Computed values

The neutral V_Mg defect in Mg3 Rh2 Y3 Zn1 (P31m) (supercell of 27 atoms) was studied in r2SCAN, where its electronic density of states near the Fermi level (within about 0.4 eV) equals 0.648 states/eV per atom.
The neutral Zn_Rh defect in Rh1 Zn7 (Fm-3m) (supercell of 32 atoms) was studied in r2SCAN, where its electronic density of states near the Fermi level (within about 0.4 eV) equals 0.256 states/eV per atom.
The W_Nb defect in B3 Nb1 (C2/c) (W doping level: 8.33%) was studied in HSE06, where its electronic density of states near the Fermi level (within about 0.4 eV) equals 0.200 states/eV per atom.
The In_Sn defect in Pb3 Sn1 Zr5 (P6₃/mcm) (on 1 of 4 sublattice sites) was studied in LDA, where its electronic density of states near the Fermi level (within about 0.4 eV) equals 0.651 states/eV per atom.
Within r2SCAN, Ca2Rh2As (P-1) is found to have an electronic density of states near the Fermi level (within about 0.4 eV) of 0.324 states/eV per atom.
The Pd_Au defect (site 3 of 3) in Au3 Ni1 (I4/mmm) (Pd doping level: 8.33%) was studied in r²SCAN+rVV10 (remark: doubtful: the cells may be in different spin or electronic states, so their differences needn't come from the stated change), where its electronic density of states near the Fermi level (within about 0.4 eV) equals 0.646 states/eV per atom.
The neutral V_S defect (next to 1 Hf and 2 Re) in Hf1 Re3 S4 Te4 (R3m) (supercell of 24 atoms) was studied in optB86b-vdW, where its electronic density of states near the Fermi level (within about 0.4 eV) equals 0.539 states/eV per atom.
Within vdW-DF-C09, the Pt_Au defect (next to 9 Au and 3 Zn) in Au3 Zn1 (R-3m) (Pt doping level: 16.7%) is found to have an electronic density of states near the Fermi level (within about 0.4 eV) of 0.326 states/eV per atom.
Within GAM, the neutral V_P defect in Cu4 P2 Sc1 (P4₂/mnm) (supercell of 28 atoms) is found to have an electronic density of states near the Fermi level (within about 0.4 eV) of 0.329 states/eV per atom.
A neutral Rh vacancy in FeRhNi2 (I4/mmm) (36-atom cell) was studied in r²SCAN+rVV10, where its electronic density of states near the Fermi level (within about 0.4 eV) equals 0.639 states/eV per atom, its spin polarization around the Fermi energy equals -44.36 %, its net spin magnetic moment per cell equals 47.74 μB and its largest single-site spin moment (m_max) equals 3.260 μB.
The neutral V_Mo defect in a sheet of Mo1 Nb1 Se4 (supercell of 36 atoms) was studied in rMS-RPBEl, where its electronic density of states near the Fermi level (within about 0.4 eV) equals 0.508 states/eV per atom.
The Au_Cu defect (site 2 of 2) in Cu2 Yb1 (P6₃/mmc) (Au doping level: 4.17%) was studied in r2SCAN (remark: doubtful: the average over energy may be far from the value at the Fermi level itself, and can even change the other way), where its electronic density of states near the Fermi level (within about 0.4 eV) equals 2.789 states/eV per atom.
The H_N defect in Mo1 N1 (P6₃/mmc) (on 1 of 16 sublattice sites) was studied in PBEsol, where its electronic density of states near the Fermi level (within about 0.4 eV) equals 0.393 states/eV per atom.
The neutral V_In defect (next to 12 Cu and 4 In) in Cu8 In3 Sn1 (P3m1) (supercell of 36 atoms) was studied in r²SCAN+D3(BJ)-ATM, where its electronic density of states near the Fermi level (within about 0.4 eV) equals 0.265 states/eV per atom.
Within PBEsol, a neutral Cu-on-Ga antisite (site 3 of 3) in ZrCu6Ga6 (C2/m) (26-atom cell) is found to have an electronic density of states near the Fermi level (within about 0.4 eV) of 0.294 states/eV per atom.
The Br_Se defect (site 2 of 2) in In1 Sc1 Se2 (R3m) (on 1 of 14 sublattice sites) was studied in PBEsol, where its electronic density of states near the Fermi level (within about 0.4 eV) equals 0.308 states/eV per atom.
The neutral Ta_Nb defect in Co7 Nb1 Rh2 Ta2 (P4mm) (supercell of 48 atoms) was studied in TM, where its electronic density of states near the Fermi level (within about 0.4 eV) equals 0.850 states/eV per atom.
Within BEEF-vdW, the Mn_Au defect in A15 Ta₃Au (on 1 of 8 sublattice sites) is found to have an electronic density of states near the Fermi level (within about 0.4 eV) of 1.033 states/eV per atom.
Within LDA, the In_Ge defect (next to 3 Ir and 6 Mg) in Ge1 Ir1 Mg1 (P-62m) (on 1 of 9 sublattice sites) is found to have an electronic density of states near the Fermi level (within about 0.4 eV) of 0.333 states/eV per atom.
Bi1 Ge3 Sc8 Te4 (R-3m) was studied in r²SCAN-L, where its electronic density of states near the Fermi level (within about 0.4 eV) equals 0.277 states/eV per atom.
Within r²SCAN+SOC, the neutral V_Si defect in C2 Hf4 Si1 (P2₁/m) (supercell of 28 atoms) is found to have an electronic density of states near the Fermi level (within about 0.4 eV) of 0.435 states/eV per atom.
Within PBEsol, Ba substituting for Ca in SrCaPd4Sn2 (P-6m2) (1 in 4) is found to have an electronic density of states near the Fermi level (within about 0.4 eV) of 0.497 states/eV per atom.
Within PBEsol, Li2 Mn1 S4 Sc1 (P2/m) is found to have an electronic density of states near the Fermi level (within about 0.4 eV) of 0.262 states/eV per atom, a spin polarization around the Fermi energy of 61.58 % and a largest single-site spin moment (m_max) of 3.613 μB.
RhPtNi2Ge2 (P4mm) was studied in TPSS, where its electronic density of states near the Fermi level (within about 0.4 eV) equals 0.489 states/eV per atom.